* CO2* → CO* + O* on Ir(100): RPBE//rev-vdW-DF2 (remark: not checked against measurements) reaction energy (each species adsorbed separately) -1.14 eV
* bare MgO(100), surface Mg atom (bonded to 5 O, and to F of the adsorbate; 0.1 Å above the adsorbate-free surface's top heavy atom) beside reacted NF3 (split into FN (on Mg and O) and 2 × F (on Mg)), coverage 0.71 per nm²: HSE06 ΔSCF on r²SCAN+rVV10 geometries (remark: its lab check passed, but had no case like this; its calibration, in a metal, may not carry over; other products may be lower) core-level Mg 2p3/2 binding energy (from the vacuum level of the adsorbate-free surface, calibrated to one measured line) 54.22 eV
* fluorinated rutile SnO2(110), with 9.3 F per nm², reaction Sn* + 4 F* + 2 NMe3(g) → Sn vacancy + SnF4(NMe3)2(g) at a top Sn atom (originally bonded to 5 O and 1 F), 1.29 nm² cell: RPBE//r²SCAN+rVV10 (remark: not checked against measurements; sensitive to the slab's thickness) overall reaction energy per atom removed 1.17 eV
* Al1 As4 In3 (#215), Rh substitutional on In, an ordered alloy: G₀W₀@r²SCAN + r²SCAN+rVV10 relaxation energies (remark: spin-orbit coupling matters here, and is left out; less sure for a partly filled d or f shell; a charge may not be stable; not converged with the cell's size; not checked against measurements) transition level above valence band (+2/+1) 0.15 eV
* amorphous In-Ga-Zn-O (In:Ga:Zn = 2:3:1), Zn atom (bonded to 4 O at 1.93 to 2.02 Å), defect-free, quenched sample 5: LAK on r²SCAN geometries (remark: such values missed their lab check; a learned potential made the glass) quadrupole coupling C_Q of ⁶⁷Zn -11.1 MHz
* single Al atom adsorbed at a close-packed step of W(110): r²SCAN+rVV10 (remark: this method missed its lab check on metal adatoms; the slab's magnetism may be an artefact) adsorption energy at the step's foot, from the free atom (negative if bound) -5.074 eV
* β-Si3N4(0001) with surface densities of 6.0 nm⁻² for NH2 and 6.0 nm⁻² for NH, band of the twist of CH2 bonded to C and N (the higher in wavenumber of 2 such; one mode per cell) at the reacting site before the step N-Hf(NH2)(NEtMe)2* + NH3 → N-Hf(NH2)2(NEtMe)* + HNEtMe (earlier: Hf(NEtMe)4 binds at N-H and loses NEtMe as HNEtMe, then NH3 replaces the grafted group's NEtMe with NH2, releasing HNEtMe), 1.5 nm² cell: r²SCAN+rVV10 (remark: not checked against measurements) infrared intensity (per cell, field normal to the surface) 5.6 km/mol
* OH-terminated α-quartz SiO2(0001) with 9.7 OH nm⁻² as geminal silanols, C atom (in C6H20AlN3; bonded to 3 H and N; C-N 1.45 Å) of reacted Al(NMe2)3 (turned into C6H20AlN3 (with H2 from the slab, on O)), coverage 0.70 per nm²: r²SCAN ΔSCF on r²SCAN+rVV10 geometries (remark: not checked against measurements; other products may be lower) core-level C 1s binding-energy shift (relative to C bonded to 3 H and N in gaseous Al(NMe2)3) 0.13 eV, initial-state part of the C 1s shift (relative to C bonded to 3 H and N in gaseous Al(NMe2)3) 0.81 eV, final-state (screening) part of the C 1s shift (relative to C bonded to 3 H and N in gaseous Al(NMe2)3) -0.68 eV
* gaseous FeNi2(acac)3(hfac)4, from the crystal with space group P21, 2 formula units per primitive cell, an ordered model of a disordered crystal: r²SCAN on an unrelaxed geometry taken from a crystal energy of the S = 7/2 state relative to the S = 9/2 state 81 kJ/mol, energy of the S = 5/2 state relative to the S = 9/2 state 83 kJ/mol, energy of the broken-symmetry S = 3/2 state relative to the S = 9/2 state 84.0 kJ/mol, energy of the broken-symmetry S = 1/2 state relative to the S = 9/2 state 161.0 kJ/mol, energy of the S = 11/2 state relative to the S = 9/2 state 243 kJ/mol
* gaseous SbH2(SiH3), name: dihydrido(silyl)antimony: binary-encounter-Bethe (BEB) theory on Hartree-Fock orbitals with an ωB97M-V threshold (remark: this method missed its lab check) peak total electron-impact ionization cross section 10.1 Å²
* additional tungsten atom in the amorphous SiO2 matrix, mean over cells' lowest sites: HSE06 on r²SCAN geometries (remark: not checked against measurements; a learned potential made the glass) transition level above valence band (+3/+2) 1.68 eV, transition level above valence band (+2/+1) 2.87 eV, transition level above valence band (+1/0) 4.07 eV
* a Si vacancy near the interface of SiO2 on Si0.75Ge0.25(110) strained to Si, 2.9 Å into the Si0.75Ge0.25 from interface 1, at a site bonded to 2 Ge + 2 Si: DFT (r2SCAN) (remark: one site in one model; includes a wider rearrangement of the stack; its rebonding leaves an atom further out short of a bond; not converged with the cell's size; the same calculation in HSE06 missed its lab check) transition level above valence band of Si0.75Ge0.25 (0/-2) 0.50 eV
* aqueous reaction Sc(OH)2(H2O)-OSi(OH)3 + HCl (Sc–O cleavage, Sc silicate cluster model), 3 further explicit waters, etchant at 1 mol/L, its parts already together, a path on which the metal first binds the new group: LC-ωPBE-D3(BJ)/SMD//B3LYP-D4 (remark: this method missed its lab check; the metal has fewer neighbors than in many solids, so may react far more easily than its film; the metal may hold too few waters; ωB97M-V's barriers on metals are below measured ones; forms with a further bridge, which can be much lower, were left out) Gibbs energy barrier at 25 °C (largest rise from the reactants or any minimum reached first) 53.5 kJ/mol, log10 of the Eyring rate per bond in s⁻¹ (25 °C, 1 mol/L of preassociated etchant) 3.4
* glassy HfO2, reaction Hf-O + H2S → Hf-SH + H-O of one molecule with one Hf-O bond, at one 2.08 Å bond picked for a low transition state and for a low product, with the attacked Hf bonded to 6 O, and the leaving O to 3 Hf at angles of 106° and 147° to the bond, with the molecule beside it, before it reacts: r²SCAN+rVV10 (remark: a learned potential made the glass; other bonds change too) Bader charge of the attacked Hf 2.63 e, Bader charge of the leaving O -1.31 e, Bader charge of the molecule's S -0.39 e, Bader charge of the transferred H 0.20 e
* Re-doped HfS2 (P3̅m1), 11.1% Re_Hf, 1.7×10²¹ cm⁻³, bulk layered crystal, periodic array of neutral dopants, at the undoped r2SCAN+rVV10 lattice, no spin-orbit coupling: HSE06 on r²SCAN+rVV10 geometries (remark: not checked against measurements) mean energy of the second-lowest majority-spin Re d level in the valence band (above the valence band edge) -0.100 eV, bottom of the second-lowest majority-spin Re d level in the valence band (above the valence band edge) -0.100 eV, top of the second-lowest majority-spin Re d level in the valence band (above the valence band edge) -0.100 eV, filling of the second-lowest majority-spin Re d level in the valence band 100 %, share on Re of the second-lowest majority-spin Re d level in the valence band 38 %
* homogeneous gas reaction in which SiHCl2CH3 and Al(CH3)3 swap ligands to yield SiCl2(CH3)2 and AlH(CH3)2: transition-state theory with Eckart tunneling on PBE0-D3(BJ)//ωB97X-D3(BJ) (remark: not checked against measurements) log10 of the rate constant in cm³ molecule⁻¹ s⁻¹ (100 °C, high-pressure limit) -26.0, log10 of the rate constant in cm³ molecule⁻¹ s⁻¹ (200 °C, high-pressure limit) -23.8, log10 of the rate constant in cm³ molecule⁻¹ s⁻¹ (300 °C, high-pressure limit) -22.4, log10 of the rate constant in cm³ molecule⁻¹ s⁻¹ (400 °C, high-pressure limit) -21.4
* zinc(II) oxide, C substitutional on O, net spin 0 μB at charge +4 and 1 μB at charge +3: DFT (r2SCAN) (remark: the same atoms are lower as another defect; one charge is never the lowest (negative U); an unsure charge correction; such values missed their lab check) relaxation energy (charge +4, from the geometry of charge +3) 0.99 eV, Huang Rhys factor (charge +4, from the geometry of charge +3) 57, effective phonon energy (charge +4, along the +4/+3 configuration coordinate) 15 meV, effective phonon energy (charge +3, along the +4/+3 configuration coordinate) 15 meV
* hydroxylated m-ZrO2(-111) slab with 4.5 bridge-bonded OH per nm² of surface, Hf atom (in C4H13HfN2O; bonded to 2 N and O, and to 2 O of the surface) of the adsorbed product of the step O-Hf(NMe2)3* + H2O → O-Hf(NMe2)2(OH)* + HNMe2 (earlier: Hf(NMe2)4 binds at O-H and loses NMe2 as HNMe2), coverage 0.75 per nm²: r²SCAN ΔSCF on r²SCAN+rVV10 geometries (remark: its lab check passed, but had no case like this; its calibration, in a metal, may not carry over; the product may have lower forms; less sure for a transition metal in a compound) core-level Hf 4f7/2 binding energy (from the vacuum level of the adsorbate-free surface, calibrated to one measured line) 20.36 eV
* CuAu-I ordered InGaAs2 (#115), Cd substitutional on Ga, an ordered alloy, in its lowest form at each charge: hybrid DFT (HSE06) (remark: not checked against measurements) relaxation volume (charge -1, Fermi level at the valence band top) 10.1 Å³, relaxation volume (charge -1, Fermi level at the conduction band bottom) -6.5 Å³, slope of the formation energy with tensile biaxial strain in the (001) plane (charge -1, Fermi level at the valence band top) -21 meV/%, slope of the formation energy with tensile strain under uniaxial stress along [100] of the tetragonal cell (charge -1, Fermi level at the valence band top) -10 meV/%
* tantalum mononitride (#187), Ca substitutional on Ta, rich limits set by the pure elements or spontaneous vacancies, ignoring other compounds: RPBE on r²SCAN geometries (remark: not checked against measurements; a structure wasn't relaxed in its final electronic state) solution energy (Ta-rich, Ca from bulk Ca) 2.78 eV, solution energy (N-rich, Ca from bulk Ca) 0.89 eV
* reaction in which H2O2 in water oxidizes the indium–nitrogen bond of the InN model cluster InCl2(H2O)-NH2, 3 further explicit waters, etchant at 1 mol/L, multistep oxidation: LC-ωPBE-D3(BJ)/SMD//B3LYP-D4 (remark: this method missed its lab check; includes the metal's uptake of water; the metal may hold too few waters) Gibbs energy of the reactant complex relative to the separated reactants (25 °C) -1.3 kJ/mol, Gibbs energy of the first transition state relative to the separated reactants (In-O forms and H transfer, 25 °C) 36.9 kJ/mol
* diamond-cubic Ge (Fd-3m), Ga on Ge's site next to N on Ge's site, at the measured lattice, charge 0, atom: N with 3 Ge at 2.08 to 2.09 Å and 1 Ga at 2.18 Å, part of the defect: r²SCAN ΔSCF (remark: such values missed their lab check; one k-point can split like atoms by about 0.3 eV) initial-state part of the N 1s shift (relative to N on Ge's site at charge -1) 1.53 eV
* polar orthorhombic (Pca21) ZrO2 with Mg on 3.12% of the cation sites and Ta on 6.25% of the cation sites, stress-free, one quasi-random Zr29Ta2MgO64 cell, uniform polarization reversal with oxygen crossing the cation planes, through Pbcm: DFT-PBEsol (remark: not checked against measurements) switching barrier 133.2 meV per formula unit, energy of the reversed state relative to the start, with the dopants left in place -0.9 meV per formula unit, spontaneous polarization (half the charge switched along c) 67.2 μC/cm²
* amorphous SiOCN with 11% H (modelled as Si40O40N18C10H14), reaction Si-C + HCl → Si-Cl + H-C of one molecule with one Si-C bond, at one 1.98 Å bond picked for a low transition state, with the attacked Si bonded to 3 O and 1 C, and the leaving C to 2 H and 2 Si at angles of 101°, 102° and 140° to the bond, at the transition state: r²SCAN+rVV10 (remark: the glass is a bond-switching model; a higher saddle may lie on the way) Bader charge of the attacked Si 3.16 e, Bader charge of the leaving C -0.82 e, Bader charge of the molecule's Cl -0.78 e, Bader charge of the transferred H 0.04 e